Calculated properties

| formula | space group | case | functional | remark | result |
|---|---|---|---|---|---|
| RuSi | Pm-3m | vacancy-mediated gold diffusion, occupying the Si lattice site, associated with a missing Si atom | DFT (r2SCAN) | - | Bader atomic charge of gold in the transition-state configuration -0.29 e; m_Au at the TS 0 μB; relaxation volume at the saddle point 8.5 Å³; minimum Au-Ru distance at the transition state 2.43 angstrom |
| interstitial Au in amorphous Ti47N33O20 | - | relaxed from the largest voids, site-averaged | DFT (r2SCAN) | a learned potential made the glass | Bader charge of Au at the saddle point of the lowest-barrier hop -0.67 e; volume of the Bader basin of Au at the easiest hop's saddle 24.5 Å³; Au magnetic moment at the saddle point of the easiest hop 0 μB; shortest interatomic distance to Au at the saddle point of the minimum-barrier jump 2.26 angstrom |
| an extra Au atom in fluorosilicate glass (SiOF) with 7% F | - | charge +3, mean over cells' lowest sites | DFT (r2SCAN) | the glass is a bond-switching model; charge or spin leaves the guest in some cells; an electronic state is unsure | Au Bader charge 1.20 e; spin moment of the whole cell (N↑ − N↓) 0.0 μB |
| Ta2C | P-3m1 | Au_C | DFT (r2SCAN) | - | net Bader charge of gold -1.70 e; magnetic moment on the Au atom 0 μB; Ω_rel 19.3 Å³; d_min(Au-Ta) 2.38 angstrom |
| Ni3Si | Pm-3m | additional atom of gold, occupying a Ni site after displacing its Ni atom | DFT (r2SCAN) | - | net Bader charge of gold -0.60 e; magnetic moment on the Au atom 0 μB; Ω_rel 26.3 Å³; d_min(Au-Ni) 2.55 angstrom; d_min(Au-Si) 2.62 angstrom |
| interstitial Au in amorphous Mo2C | - | relaxed from the largest voids, site-averaged | DFT (r2SCAN) | a learned potential made the glass | Bader charge of Au at the saddle point of the lowest-barrier hop -0.90 e; volume of the Bader basin of Au at the easiest hop's saddle 19.6 Å³; Au magnetic moment at the saddle point of the easiest hop 0 μB; shortest interatomic distance to Au at the saddle point of the minimum-barrier jump 2.46 angstrom |
| interstitial Au in amorphous Cu50Zr50 | - | relaxed from the largest voids, site-averaged | DFT (r2SCAN) | a learned potential made the glass | Bader charge of Au at the saddle point of the lowest-barrier hop -1.74 e; volume of the Bader basin of Au at the easiest hop's saddle 25.8 Å³; Au magnetic moment at the saddle point of the easiest hop 0 μB; shortest interatomic distance to Au at the saddle point of the minimum-barrier jump 2.57 angstrom |
| Ti2AlC | P63/mmc | vacancy-mediated gold diffusion, occupying the Al lattice site, associated with a missing Al atom | DFT (r2SCAN) | - | QTAIM charge of Au in the ground-state configuration -1.93 e; local magnetic moment on Au in the most stable configuration 0 μB; relaxation volume in the lowest-energy state 0.1 Å³; d_min(Au-Ti) in the lowest-energy configuration 2.87 angstrom; d_min(Au-Al) in the lowest-energy configuration 3.01 angstrom |